{"formula": "MnP-type NiSi(010) / 4 atomic planes of rock-salt TiN(001) / MnP-type NiSi(010) junction", "case": "layers given from bottom to top, coincidence supercell of 5:16:5 surface cells, strain ≤ 3%, close-packed directions rotated by 3° then 3° from one crystal to the next", "xc": "DFT (r2SCAN)", "remark": "an idealized interface; a lead's crystal is distorted beside the interface; a lower structure may exist", "net Bader charge per area of the lower NiSi [e/nm²]": 0.0, "net Bader charge per area of the TiN [e/nm²]": 0.0, "net Bader charge per area of the upper NiSi [e/nm²]": 0.1}